Simulation summary

Q: What does DFT (PBE) give for Ag₂ZnO₂ in No. 14 (under biaxial strain of +2% in the (100) plane)?
A: The energy relative to the unstrained structure is 3.827 meV per atom and the average in-plane stress (σxx + σyy)/2 (tensile > 0) is 2.072 GPa.

Q: What does PET-OMat-S (machine-learned potential) give for a two-dimensional structure of In₂TeSe (in-plane εxx = εyy = -1%)?
A: The energy relative to the unstrained structure is 1.452 meV per atom and the avg. in-plane σ2D (tension > 0) is -0.599 N/m.

Q: What does rSCAN give for SiGe in Pmma (-3% biaxial strain in the (100) plane)?
A: The energy relative to the unstrained structure is 25.11 meV per atom and the average in-plane stress (σxx + σyy)/2 (tensile > 0) is -6.434 GPa.

Task: estimate the PET-OMat-S (machine-learned potential) result for InGaPSb in P3m1 (+1% biaxial strain in the (0001) plane).
Answer: energy relative to the unstrained structure 1.974 meV per atom and average in-plane stress (σxx + σyy)/2 (tensile > 0) 1.110 GPa